At the PBEsol+DMFT level, MnZn$_3$Te$_4$ [P-42m] shows a largest lasting magnetic moment of any d shell in the paramagnetic regime of 4.816 μB and a largest instantaneous d-shell moment m$_{inst}$ of 4.835 μB.
According to PBEsol+DMFT, BaMnWO$_6$ [P312] (-2% uniaxial strain along [11-20]) has a largest lasting magnetic moment of any d shell in the paramagnetic regime of 2.938 μB and a largest instantaneous d-shell moment m$_{inst}$ of 3.142 μB.
According to PBEsol+DMFT, MoAlO4 [Cmmm] has a largest lasting magnetic moment of any d shell in the paramagnetic regime of 0.151 μB, a largest instantaneous d-shell moment m$_{inst}$ of 1.579 μB and a quasiparticle mass enhancement 1/Z of 1.151.
At the PBEsol+DMFT level, CuFeSb [P4/nmm] shows a largest lasting magnetic moment of any d shell in the paramagnetic regime of 1.902 μB, a largest instantaneous d-shell moment m$_{inst}$ of 2.364 μB and a quasiparticle mass enhancement 1/Z of 4.657.
At the PBEsol+DMFT level, TaPd [P4/nmm] shows a largest lasting magnetic moment of any d shell in the paramagnetic regime of 0.015 μB, a largest instantaneous d-shell moment m$_{inst}$ of 0.821 μB and a quasiparticle mass enhancement 1/Z of 1.008.
At the PBEsol+DMFT level, Hf$_2$Rh [I4/mcm] shows a largest lasting magnetic moment of any d shell in the paramagnetic regime of 0.050 μB, a largest instantaneous d-shell moment m$_{inst}$ of 1.233 μB and a quasiparticle mass enhancement 1/Z of 1.016.
According to PBEsol+DMFT, ZrTa$_2$MoB$_4$ [Pmm2] has a largest lasting magnetic moment of any d shell in the paramagnetic regime of 0.049 μB, a largest instantaneous d-shell moment m$_{inst}$ of 1.708 μB and a quasiparticle mass enhancement 1/Z of 1.027.
According to PBEsol+DMFT, RuPt [Pmma] has a largest lasting magnetic moment of any d shell in the paramagnetic regime of 0.298 μB, a largest instantaneous d-shell moment m$_{inst}$ of 1.631 μB and a quasiparticle mass enhancement 1/Z of 1.212.
At the PBEsol+DMFT level, LiTiTe2 [P-3m1] (on the lattice of LiScTe2) shows a largest lasting magnetic moment of any d shell in the paramagnetic regime of 0.749 μB, a largest instantaneous d-shell moment m$_{inst}$ of 1.674 μB and a quasiparticle mass enhancement 1/Z of 1.764.
At the PBEsol+DMFT level, Heusler TaRu$_2$Al [Fm-3m] shows a largest lasting magnetic moment of any d shell in the paramagnetic regime of 0.057 μB and a largest instantaneous d-shell moment m$_{inst}$ of 1.436 μB.
At the PBEsol+DMFT level, RuGa$_2$ [P4/mmm] shows a largest lasting magnetic moment of any d shell in the paramagnetic regime of 0.046 μB, a largest instantaneous d-shell moment m$_{inst}$ of 1.432 μB and a quasiparticle mass enhancement 1/Z of 1.095.
At the PBEsol+DMFT level, Mg4Co [I4/m] shows a largest lasting magnetic moment of any d shell in the paramagnetic regime of 0.259 μB, a largest instantaneous d-shell moment m$_{inst}$ of 1.286 μB and a quasiparticle mass enhancement 1/Z of 1.404.